Si-site Au in 3C-silicon carbide in F-43m, no. 216 (3C polytype, charge 0, spin 3/2, about Td symmetry, nucleus: Au with 4 C at 2.12 to 2.13 Å, part of the defect and with the most spin) was studied in HSE06 (remark: transition-metal guests' couplings missed their lab check; the orbital term is left out, and may be large), where its ¹⁹⁷Au hyperfine A-tensor eigenvalue closest to zero equals -76.8 MHz, its intermediate-magnitude principal value of the ¹⁹⁷Au hyperfine tensor equals -76.8 MHz, its ¹⁹⁷Au principal hyperfine coupling constant of largest magnitude equals -76.8 MHz and its ¹⁹⁷Au isotropic hyperfine constant, core-polarization contribution equals -16.7 MHz.